Calculated properties

crystal  space group  functional  result
KNa3N4Cl2  Cm  DFT (r2SCAN)  mean distance from K to its 8 nearest neighbours 2.910 Å; mean distance from Na to its 8 nearest neighbours 2.741 Å
K1 Li1 S2 Sn1  C2/m, monoclinic  DFT (r2SCAN)  mean distance from K to its 8 nearest neighbours 3.375 Å
KNaN2Cl  C2/m  DFT (r2SCAN)  mean distance from K to its 8 nearest neighbours 2.950 Å; mean distance from Na to its 8 nearest neighbours 2.786 Å